DFT results

Within r²SCAN+rVV10 with HSE06 band edges, a PtCoO2(01-12) contact on CaSO4(100) (remark: this method failed a lab check: a barrier's change between two metals on one substrate) is found to have a barrier height ΦBn of 4.41 eV and a barrier height ΦBp of 3.81 eV.
Within r²SCAN with hybrid band edges, a-MgO in contact with InAs (remark: a learned potential made the glass; this method failed its lab check) is found to have an electron injection barrier of 2.989 eV and a hole injection barrier of 2.435 eV.
Within r²SCAN+rVV10 with HSE06 band edges, an Ac(110) contact on AlF3(10-14) (remark: this method failed a lab check: a barrier's change between two metals on one substrate) is found to have a barrier height ΦBn of 2.41 eV and a barrier height ΦBp of 8.33 eV.
P63/mmc Cr2AlC(0001) on Pca21 ZrO2(210) was studied in r²SCAN+rVV10 with HSE06 band edges (remark: this method failed a lab check: a barrier's change between two metals on one substrate), where its barrier height ΦBn equals 1.33 eV and its barrier height ΦBp equals 4.17 eV.
Within r2SCAN, interstitial hydrogen impurity at the interface between Al(001) and arsenic-terminated GaAs(001) (at a coverage of 1.56 × 10¹⁴ atoms cm⁻²) (remark: an idealized interface; this method failed its lab check on Si and Ge) is found to have an n-type Schottky barrier height of 0.49 eV and a hole Schottky barrier height of 0.47 eV.
the AlGaN2(0001)/V2AlC interface was studied in r²SCAN with HSE06 band edges (remark: this method failed its lab check), where its barrier height ΦBn equals 0.91 eV and its barrier height ΦBp equals 3.27 eV.
Hf4CuSi4 on diamond(110) was studied in r²SCAN with HSE06 band edges (remark: this method failed its lab check), where its barrier height ΦBn equals 4.26 eV and its barrier height ΦBp equals 1.04 eV.
the InGaAs2(110)/Hf3Si2 interface was studied in r²SCAN with HSE06 band edges (remark: this method failed a lab check: a barrier's change between two contacts on one III–V crystal; this method failed a lab check: a barrier's change between two nitrides or other such compounds on Si or Ge), where its barrier height ΦBn equals -0.13 eV and its barrier height ΦBp equals 0.65 eV.
P-3m1 Sb2Te(0001) on R-3m RbSmS2(0001) was studied in r²SCAN+rVV10 with HSE06 band edges (remark: this method failed a lab check: a barrier's change between two metals on one substrate; 4f levels left out), where its barrier height ΦBn equals 2.82 eV and its barrier height ΦBp equals 0.27 eV.
Within r²SCAN+rVV10 with HSE06 band edges, P-6m2 MoP(10-11) on I-42m Cu2HgSiTe4(110) (remark: this method failed a lab check: a barrier's change between two metals on one substrate) is found to have a barrier height ΦBn of 0.33 eV and a barrier height ΦBp of 0.37 eV.
Within r²SCAN+rVV10 with HSE06 band edges, an YNi2(100) contact on K2Se3(010) (remark: this method failed a lab check: a barrier's change between two metals on one substrate) is found to have a barrier height ΦBn of 0.04 eV and a barrier height ΦBp of 1.44 eV.
a Zr(0001) contact on Li2CeN2(0001) was studied in r²SCAN+rVV10 with HSE06 band edges (remark: this method failed a lab check: a barrier's change between two metals on one substrate), where its barrier height ΦBn equals 0.89 eV and its barrier height ΦBp equals 1.79 eV.
Pm-3m NdCd(100) on Fd-3m ZnRh2O4(100) was studied in r²SCAN+rVV10 with HSE06 band edges (remark: this method failed a lab check: a barrier's change between two metals on one substrate; 4f levels left out), where its barrier height ΦBn equals 1.09 eV and its barrier height ΦBp equals 1.84 eV.
R-3m Sb(0001) on Pnnm PtO2(110) was studied in r²SCAN+rVV10 with HSE06 band edges (remark: this method failed a lab check: a barrier's change between two metals on one substrate), where its barrier height ΦBn equals 0.78 eV and its barrier height ΦBp equals 1.33 eV.
Within r²SCAN+rVV10 with HSE06 band edges, a HfGe2(021) contact on AlGaAs2(112) [zincblende (110)] (remark: this method failed a lab check: a barrier's change between two metals on one substrate) is found to have a barrier height ΦBn of 0.78 eV and a barrier height ΦBp of 0.97 eV.
Within r²SCAN+rVV10 with HSE06 band edges, Cmcm YGe(010) on Pnma GeSe(100) (remark: this method failed a lab check: a barrier's change between two metals on one substrate) is found to have a barrier height ΦBn of 0.44 eV and a barrier height ΦBp of 0.89 eV.